Zr3NbC4 (R-3m, #166) by r²SCAN -> Re εr at 633 nm wavelength 8.5, imaginary relative permittivity (2nk) at 633 nm 13
Cs4BeBi2 (R-3m, #166) by r2SCAN+rVV10 shifted to the HSE06 gap -> calculated onset–gap separation (E_onset − E_gap) 0.65 eV, absorption threshold for vertical transitions at α = 10 μm⁻¹ 2.20 eV, optical absorption coefficient for vertical transitions at a wavelength of 589 nm 4.7 per μm, ideal PCE at 0.5 μm absorber thickness (direct transitions only) 16.8 %